rVV10 run on rhombohedral HfZr3Br8 (R3m) (remark: without LO-TO splitting) finished: top zone-centre optical mode = 253 1/cm
DFT (PBEsol) run on tetragonal La2CdCu (P4/mmm) (remark: without LO-TO splitting) finished: top zone-centre optical mode = 112 1/cm
PET-OMat-S+D3(BJ) (machine-learned potential) run on trigonal Hg3Ga3Te2SeI3 (P31m) (remark: without LO-TO splitting) finished: top zone-centre optical mode = 252 1/cm
hybrid DFT (HSE06) run on tetragonal TiCoSi (P4/nmm) (remark: without LO-TO splitting) finished: top zone-centre optical mode = 439 1/cm
MACE-MPA-0 (machine-learned potential) run on tetragonal YTiO (P4/nmm) (remark: without LO-TO splitting) finished: top zone-centre optical mode = 306 1/cm
DFT (PBEsol) run on TlHHfF6 (P1) (remark: without LO-TO splitting) finished: top zone-centre optical mode = 1570 1/cm
DFT (r2SCAN) run on tetragonal MgCd4O5 (I4/m), -1% (100) biaxial strain (remark: without LO-TO splitting) finished: top zone-centre optical mode = 452 1/cm
DFT (PBEsol) run on tetragonal Li4BaN2 (I41/amd) (remark: without LO-TO splitting) finished: top zone-centre optical mode = 700 1/cm
DFT (r2SCAN) run on full-Heusler NbFe2Al (Fm-3m), -1% (110) biaxial strain (remark: without LO-TO splitting) finished: top zone-centre optical mode = 362 1/cm
DFT (PBEsol) run on trigonal Pt2CuAl2 (P3m1) (remark: without LO-TO splitting) finished: top zone-centre optical mode = 355 1/cm
hybrid DFT (HSE06) run on orthorhombic Ni5Al3 (Cmmm) (remark: without LO-TO splitting) finished: top zone-centre optical mode = 405 1/cm
DFT (r2SCAN) run on tetragonal K2Na2OSe (P4mm), -1.6% (100) biaxial strain (remark: without LO-TO splitting) finished: top zone-centre optical mode = 271 1/cm
DFT (PBEsol) run on tetragonal Ga2SbBi (I-42d) (remark: without LO-TO splitting) finished: top zone-centre optical mode = 209 1/cm
DFT (r2SCAN) run on hexagonal Mg3BN3, ε_[1-100] = +1.5%, uniaxial (remark: without LO-TO splitting) finished: top zone-centre optical mode = 1846 1/cm
DFT (PBEsol) run on monoclinic SrAl2O4 (C2) (remark: without LO-TO splitting) finished: top zone-centre optical mode = 896 1/cm
hybrid DFT (HSE06) run on tetragonal AuPt2Zn (I-4m2) (remark: doubtful: differences from other cells or methods may come from unequal k-meshes, smearings or other settings; without LO-TO splitting) finished: top zone-centre optical mode = 175 1/cm